amorphous In-Ga-Zn oxide (In:Ga:Zn = 2:1:1), In atom (bonded to 6 O; 3.98 Å from the defect) at an O vacancy holding one H (charge -1; as H on metal; the missing O was bonded to 2 Ga and 1 Zn; nearest metals Ga at 1.7 Å, Ga at 1.9 Å, Zn at 2.4 Å, Ga at 2.6 Å and Ga at 3.7 Å) by r2SCAN meta-GGA (remark: such values missed their lab check, which had only other elements; a learned potential made the glass; the structure isn't a minimum in HSE06; metals trap two of the electrons, and in HSE06 such forms are almost never as stable as charge +1) => quadrupole coupling C_Q of ¹¹⁵In -127 MHz, field-gradient asymmetry η 0.38